Computed values

crystal	space group	functional	electron density-of-states effective mass [m_e]	effective density of states for electrons at room temperature [cm^-3]	separation between the lowest conduction band and the next one of the same spin [eV]	hole effective mass [m_e]	mh* (DOS) [m_e]	effective density of states in the valence band at room temperature [cm^-3]
CaIrVO6	C2/c	DFT (r2SCAN)	5.2	3e+20	0.01	4.8	8.7	6.5e+20